DFT-r2SCAN gives the La-Cu-Ag-In compound La3Cu2AgIn3 [P-62m, hexagonal] a free-carrier plasma energy without interband screening of 2.57 eV, a lowest bare plasma energy over all polarisations of 2.21 eV, a position of the lowest plasmon resonance of 11.81 eV, a fraction of incident sunlight absorbed by an opaque specimen of 41 %, a T_lum (film thickness 10 nm) of 20 % and a hyperbolic bandwidth of 0.00 eV. DFT-r2SCAN gives the Sr-Co-Ga compound SrCo2Ga9 [P6/mmm, hexagonal] a free-carrier plasma energy without interband screening of 3.40 eV, a lowest bare plasma energy over all polarisations of 3.13 eV, a position of the lowest plasmon resonance of 14.18 eV, a fraction of incident sunlight absorbed by an opaque specimen of 42 %, a T_lum (film thickness 10 nm) of 13 % and a hyperbolic bandwidth of 0.00 eV. DFT-r2SCAN gives the Sc-Hf-Cu compound Sc3HfCu2 [P4mm, tetragonal] a free-carrier plasma energy without interband screening of 3.14 eV, a lowest bare plasma energy over all polarisations of 2.44 eV, a position of the lowest plasmon resonance of 13.53 eV, a −ε1/ε2 at 633 nm of 0.18, a fraction of incident sunlight absorbed by an opaque specimen of 42 % and a T_lum (film thickness 10 nm) of 30 %. DFT-r2SCAN predicts that Hf2ZrCu6 [P6/mmm] has a free-carrier plasma energy without interband screening of 4.41 eV, a lowest bare plasma energy over all polarisations of 4.19 eV, a position of the lowest plasmon resonance of 14.30 eV, a −ε1/ε2 at 633 nm of 0.53, a fraction of incident sunlight absorbed by an opaque specimen of 36 % and a T_lum (film thickness 10 nm) of 22 %. DFT-r2SCAN gives the Sr-Mg-Pd compound SrMg9Pd3 [C2/m, monoclinic] a free-carrier plasma energy without interband screening of 4.66 eV, a lowest bare plasma energy over all polarisations of 4.09 eV, a position of the lowest plasmon resonance of 10.45 eV, a −ε1/ε2 at 633 nm of 1.8, a fraction of incident sunlight absorbed by an opaque specimen of 21 % and a T_lum (film thickness 10 nm) of 41 %. r²SCAN+rVV10 gives Cu2Se2H [C2/m, monoclinic] a free-carrier plasma energy without interband screening of 2.44 eV, a lowest bare plasma energy over all polarisations of 2.05 eV, a position of the lowest plasmon resonance of 1.77 eV, a transparency window width above the plasmon energy of 0.00 eV, a fraction of incident sunlight absorbed by an opaque specimen of 65 % and a T_lum (film thickness 10 nm) of 80 %. DFT-r2SCAN gives Rh5Al2Si [Pbam] a free-carrier plasma energy without interband screening of 2.73 eV, a lowest bare plasma energy over all polarisations of 2.24 eV, a position of the lowest plasmon resonance of 20.58 eV, a fraction of incident sunlight absorbed by an opaque specimen of 39 %, a T_lum (film thickness 10 nm) of 16 % and a hyperbolic bandwidth of 0.00 eV. DFT-r2SCAN gives CoNi2Rh [I-4m2] a free-carrier plasma energy without interband screening of 6.04 eV, a −ε1/ε2 at 633 nm of 0.41, a fraction of incident sunlight absorbed by an opaque specimen of 29 %, a T_lum (film thickness 10 nm) of 14 %, a hyperbolic bandwidth of 0.00 eV and a ⟨ε2^inter⟩ (800–2500 nm) of 43. DFT-r2SCAN predicts that the La-Pt-Sn compound La2Pt6Sn [C2/m, monoclinic] has a free-carrier plasma energy without interband screening of 3.24 eV, a lowest bare plasma energy over all polarisations of 2.97 eV, a position of the lowest plasmon resonance of 12.16 eV, a −ε1/ε2 at 633 nm of 0.09, a fraction of incident sunlight absorbed by an opaque specimen of 44 % and a T_lum (film thickness 10 nm) of 24 %. DFT-r2SCAN predicts that the Y-Pd-Pt compound Y2Pd3Pt3 [Pmmm, orthorhombic] has a free-carrier plasma energy without interband screening of 4.85 eV, a lowest bare plasma energy over all polarisations of 4.45 eV, a position of the lowest plasmon resonance of 8.55 eV, a fraction of incident sunlight absorbed by an opaque specimen of 47 %, a T_lum (film thickness 10 nm) of 14 % and a hyperbolic bandwidth of 0.00 eV. DFT-r2SCAN predicts that the Zr-Rh-Ir-In compound ZrRhIrIn [F-43m, cubic] has a free-carrier plasma energy without interband screening of 4.10 eV, a position of the lowest plasmon resonance of 13.98 eV, a fraction of incident sunlight absorbed by an opaque specimen of 50 %, a T_lum (film thickness 10 nm) of 34 % and a ⟨ε2^inter⟩ (800–2500 nm) of 24. r²SCAN+rVV10 gives the Au-Bi compound AuBi [Fm-3m, cubic] a free-carrier plasma energy without interband screening of 9.68 eV, a position of the lowest plasmon resonance of 9.36 eV, a −ε1/ε2 at 633 nm of 0.89, a fraction of incident sunlight absorbed by an opaque specimen of 17 %, a T_lum (film thickness 10 nm) of 14 % and a ⟨ε2^inter⟩ (800–2500 nm) of 22.